Within DFT (r2SCAN), the recoil ejection of F from the surface of OH/H-terminated Si(100)-(2×1) (one of each per dimer, all OH on the same side of the row) after replacement of 2.5 OH per nm² by F (F bonded to 1 surface Si atom and 0.60 Å lower than the highest atom, initial velocity along the outward normal, 1.18 nm² supercell, T = 0 K) is found to have a pre-recoil F–Si bond distance between the kicked species and the surface of 1.62 angstrom and a Bader charge on the kicked F atom before the kick of -0.86 e.